Calculated properties

We ran DFT-r2SCAN on a (001) slab of NaCl-type ytterbium telluride (15.6 Å thick layer) (remark: 4f levels left out) and found that its ionisation energy is 4.9 eV. When a (110) slab of zincblende aluminum phosphide (9.7 Å thick layer) is calculated with r2SCAN+rVV10, the ionisation energy is 6.0 eV. When a (010) slab of marcasite-type ruthenium diantimonide (16.7 Å thick layer) is calculated with HSEsol (remark: doubtful: the step to a band edge, which was taken from another method's bands, may not hold here), the ionisation energy is 5.1 eV. When the (110) surface of CdO (F-43m) (3.6 Å film) is calculated with DFT-PBE, the ionisation energy is 5.7 eV. We ran DFT-PBEsol on a (100) slab of Al2AsGa3Sb4 (Imm2) (8.6 Å thick layer) and found that its ionisation energy is 4.7 eV. When a (100) slab of hafnium germanate (HfGeO4) (Cmmm) (6.5 Å thick layer) is calculated with HSE06@PBE, the ionisation energy is 9.3 eV. We ran DFT-r2SCAN on a (11-20) slab of AlAs4BGa2 (P3m1) (5.8 Å thick layer) and found that its ionisation energy is 5.3 eV. We ran DFT (LDA) on a 2D sheet of Pt3S2Se4 (C2/m) (number of layers: 2) and found that its ionisation energy is 5.2 eV. We ran rev-vdW-DF2 on the (11-20) surface of LaYO3 (P3m1) (5.7 Å film) and found that its ionisation energy is 4.0 eV. When a (11-20) slab of BrKO3 (R3m) (11.8 Å thick layer) is calculated with DFT-PBEsol, the ionisation energy is 6.5 eV. When a (11-20) slab of LiNbO3-type zinc metastannate (R3c) (8.0 Å thick layer) is calculated with DFT-PBE, the ionisation energy is 6.9 eV. We ran DFT-PBE on a (110) slab of chalcopyrite lithium indium telluride (6.9 Å thick layer) and found that its ionisation energy is 5.5 eV. We ran HSE06@PBE on a (100) slab of lanthanum aluminate (LaAlO3) (I4/mcm) (5.4 Å thick layer) and found that its ionisation energy is 6.8 eV. We ran RPBE on a (110) slab of Ge2N2O (Cmc2_1) (19.7 Å thick layer) and found that its ionisation energy is 6.5 eV. When a sheet of SnSSe (P3m1) (2 layers) is calculated with PBE+D3, the ionisation energy is 6.5 eV. We ran DFT-r2SCAN on a (100) slab of lautite (AsCuS) (16.8 Å thick layer) and found that its ionisation energy is 4.3 eV. When a (11-20) slab of Al2NP (P3m1) (15.7 Å thick layer) is calculated with DFT-PBEsol, the ionisation energy is 4.9 eV. When a (010) slab of BaS2Sn (P2_1/c) (17.8 Å thick layer) is calculated with AM05, the ionisation energy is 3.2 eV. When a (111) slab of diamond cubic silicon (Fd-3m) (H-passivated thin film, t = 9.4 Å) is calculated with PBE0@PBE, the ionisation energy is 5.5 eV. When a (010) slab of Bi2Sb2SeTe5 (Cm) (4.3 Å thick layer) is calculated with DFT-PBE, the ionisation energy is 4.7 eV. We ran DFT-PBE on a (10-10)-oriented film of boron phosphide (BP) (roughly 8 angstroms thick) and found that its ionisation energy is 5.2 eV. When a (11-20) slab of wurtzite cadmium telluride (11.5 Å thick layer) is calculated with SCAN, the ionisation energy is 5.6 eV. As measured, CdTe (F-43m) has an ionisation energy of 5.78 eV. We ran DFT-r2SCAN on the (110) surface of rock-salt CdS (Fm-3m) (13.3 Å film) and found that its ionisation energy is 5.1 eV. As measured, CdS (phase not stated) has an ionisation energy of 6.7 eV (single crystal, (110) face, 1x1 surface). When a sheet of TlGaSSe is calculated with PBE+D3(BJ) (remark: doubtful), the ionisation energy is 5.2 eV.